One H2 molecule in phosphosilicate glass with one P to eight Si (modelled as Si32P4O74) (at one cell's bottleneck, in a ring of 9 Si, 2 P and 11 O atoms, centred 1.42 Å from the nearest atom of the undisturbed glass, closest contact H to O 1.98 Å) was studied in r2SCAN+rVV10 (remark: the glass is a bond-switching model), where its length of the jump through the saddle point equals 3.9 Å, its maximum host-atom displacement between the endpoints of the migration step equals 0.7 Å, its barrier height of that single hop above the higher of its two minima, at coarser numerical settings equals 0.35 eV and its single-hop migration barrier from the deeper site (coarser settings) equals 0.53 eV.
the elementary step CH$_{2}$CN* + * → CHCN* + H* on Mo(110) was studied in optB88-vdW//rev-vdW-DF2 (remark: not checked against measurements), where its reaction energy relative to isolated adsorbed species, without coadsorbate interactions equals -0.18 eV.
$\mathrm{V_{O}}$-mediated $\mathrm{N_{O}}$ diffusion in bixbyite In$_{2}$O$_{3}$ (Ia-3) (path: the lowest for long-range travel, charge +1) was studied in r2SCAN (remark: not checked against measurements), where its activation energy for migration equals 1.66 eV.
the dissociative (e,2e) reaction of gas-phase SeOCl leading to neutral SeO and the Cl⁺ ion was studied in ωB97M-V//ωB97X-D3(BJ) (remark: not checked against measurements), where its thermodynamic threshold (T = 0 K) equals 15.27 eV.
Within a collision-limit estimate on CCSD(T)//PBE0-D3(BJ), the gas-phase reaction Ge(NMe2)3(OH) → Ge(NMe2)3 + OH (remark: not checked against measurements) is found to have an upper bound on log10(k∞/s⁻¹) at 200 °C of -30.1, an upper bound on log10(k∞/s⁻¹) at 300 °C of -21.7 and an upper bound on log10(k∞/s⁻¹) at 400 °C of -15.9.
Within ωB97X-D3(BJ), gaseous SiH2Et2⁺ (doublet, cation of: diethylsilane) is found to have a lowest Hirshfeld spin population on one ethyl ligand of 0.07 and a highest Hirshfeld spin population on one ethyl ligand of 0.69.
Within r2SCAN, an O atom (neighbours Ga at 1.87 Å (which has 5 O), In at 2.09 Å (4 O), In at 2.19 Å (5 O); 1.52 Å from the defect) at an O vacancy (charge +2; the missing O was bonded to 2 In, 1 Ga and 1 Zn; nearest metals In at 2.1 Å, Zn at 2.4 Å, Ga at 2.4 Å, In at 2.7 Å and In at 3.5 Å) in amorphous oxide with a metal composition of In:Ga:Zn = 2:1:1 (remark: not checked against measurements; a learned potential made the glass; the structure isn't a minimum in HSE06; without the cell's charged background, about 0.2 eV higher per unit of positive charge; with the core hole its sign may differ) is found to have an initial-state contribution to the O 1s binding energy shift from the average over O atoms in the defect-free film of 0.65 eV and an O 1s BE shift (initial state only, same atom, defective minus pristine) of 0.69 eV.
Within rev-vdW-DF2, the band of the antisymmetric C-H stretch of CH3 bonded to C (2 modes per cell) at the reacting site after the step O-H* + Si(nPr)Cl3 → O-Si(nPr)Cl2* + HCl on amorphous SiO$_{2}$ surface with 4.1 OH groups per nm² (slab model with a cell area of 1.5 nm²) (remark: one small patch, and a learned potential made the glass; the product may have lower forms) is found to have an average length of the bonds undergoing the stretching vibration of 1.102 Å.
CH3N(C)CHCHN(CH2)CH2 adsorbed on Ni-terminated δ-Ni2Si(100) (axes b < a < c) was studied in optB88-vdW//rev-vdW-DF2 (remark: the same calculation in rev-vdW-DF2 missed its lab check), where its formation energy referenced to gas-phase CH$_{4}$, NH$_{3}$ and H$_{2}$ equals 7.42 eV.
Within RPA+rSE@PBEsol//r2SCAN+rVV10, aniline adsorbed on hydroxylated α-Al2O3(0001), with 15.3 bridging OH per nm² (associative (non-dissociative) adsorption at 0.73 nm⁻²) (remark: not checked against measurements) is found to have an electronic adsorption energy ΔE$_{ads}$, exothermic negative of -0.64 eV.
Within r2SCAN+rVV10, MoF6 adsorbed on a full inhibitor layer of pyridine (bound by pyridine → C5H4N* + ½ H2; 4.5 per nm²), less one molecule per cell, on clean TiN(100) surface (1.78 nm² periodic slab model) (remark: it binds more strongly between the inhibitors; its electronic state is in doubt; the adsorbed precursor is ionized, so this holds only at about one per cell) is found to have a closest F···H contact, F of the molecule to H of an inhibitor of 2.11 Å.
Within rev-vdW-DF2, adsorbed BC on Si-terminated Mo$_{3}$Si(110) is found to have a d$_{min}$(B–Si), adsorbate B to surface Si of 2.00 Å, a d$_{min}$(B–Mo), adsorbate B to surface Mo of 2.35 Å, a d$_{min}$(C–Si), adsorbate C to surface Si of 1.78 Å, a d$_{min}$(C–Mo), adsorbate C to surface Mo of 2.15 Å and a B–C bond length in the adsorbate of 1.44 Å.